hybrid DFT (HSE06) gives the Fᵢ-Va_Si complex in 4H-silicon carbide (4H polytype, charge -2, spin 1/2, on the quasi-cubic site of Si, about Cs symmetry, nucleus: C with 4 Si at 1.87 to 1.90 Å, 2.94 Å from the atom with the most spin, mean of 2 alike) a principal ¹³C hyperfine value (smallest in size) of 4.19 MHz, a principal ¹³C hyperfine value (middle in size) of 4.36 MHz, a principal ¹³C hyperfine value (largest in size) of 8.83 MHz and a core-polarization part of the isotropic ¹³C hyperfine coupling of -1.05 MHz.

hybrid DFT (HSE06) predicts that the Hᵢ-Va_C complex in carbon (C) (Fd3̄m, no. 227) (charge -2, spin 1/2, about Cs symmetry, nucleus: C with 4 C at 1.51 to 1.56 Å, 1.51 Å from the atom with the most spin, mean of 2 alike) has a principal ¹³C hyperfine value (smallest in size) of -4.37 MHz, a principal ¹³C hyperfine value (middle in size) of -9.80 MHz, a principal ¹³C hyperfine value (largest in size) of -9.87 MHz and a core-polarization part of the isotropic ¹³C hyperfine coupling of 0.79 MHz.